Simulation summary

crystal, space group, case, method, ionization potential [eV]
(10-10) hexagonal SnFrAs surface, P63mc, thickness t = 3.7 Å, PBEsol, 3.62
(100) monoclinic MoCa2O5 surface, C2, thickness t = 4.3 Å, LAK, 5.04